With transition-state theory with Eckart tunneling on r²SCAN-D4//ωB97X-D3(BJ) (ωB97X-V for some structures), we obtain for WOF<sub>4</sub> + SiH<sub>2</sub>Cl<sub>2</sub> → WO(SiHCl<sub>2</sub>)F<sub>3</sub> + HF (silylation, gas phase) (remark: not checked against measurements) a decadic logarithm of the reaction rate constant in cm³ per molecule per second at 100 °C in the high-pressure limit of -40.4, a decadic logarithm of the reaction rate constant in cm³ per molecule per second at 200 °C in the high-pressure limit of -34.9, a decadic logarithm of the reaction rate constant in cm³ per molecule per second at 300 °C in the high-pressure limit of -31.3 and a decadic logarithm of the reaction rate constant in cm³ per molecule per second at 400 °C in the high-pressure limit of -28.7.
Calculations on the reactant complex of the gas-phase protolysis Rh(C2H4)2Cp + CH3C(O)OH → Rh(CH3C(O)O)(C2H4)2 + CpH (singlet) with ωB97X-D3(BJ) yield a Rh-C internuclear distance for the bond broken in going from reactants to products of 2.19 Å, a rhodium-carbon bond order from Mayer analysis for the bond that the reaction breaks of 1.95, a H-O internuclear distance for the bond broken in going from reactants to products of 0.99 Å, a hydrogen-oxygen bond order from Mayer analysis for the bond that the reaction breaks of 0.89, a d(Rh–O) for the bond formed by the reaction of 3.49 Å and a Rh-O Mayer bond order (bond formed by the reaction) of 0.00.
With r²SCAN molecular dynamics, we obtain for the recoil ejection of AlH from the surface of aluminum (111) (clean starting surface, added hydrogen coverage 3.6 nm⁻²) (kick along the outward normal to the group AlH as a whole, which has 6 Al-Al bonds to the surface and whose Al lies 1.61 Å below the highest atom, 0.83 nm² cell at 0 K, one trajectory after a recoil of 3.645 eV) a m(AlH) within the atomic spheres at t = 114.55 fs of 0.00 Bohr magnetons.
With transition-state theory on r²SCAN+rVV10, we obtain for a single Au adatom on a MoSe<sub>2</sub> monolayer (remark: this method missed its lab check on barriers; only a scale, as the barrier is under 3 kT) a hop frequency per pathway in the easiest direction at 25 °C of 6.3e+10 s⁻¹, a hop frequency per pathway in the easiest direction at 100 °C of 8.1e+10 s⁻¹, a hop frequency per pathway in the easiest direction at 250 °C of 1.1e+11 s⁻¹ and a hop frequency per pathway in the easiest direction at 400 °C of 1.2e+11 s⁻¹.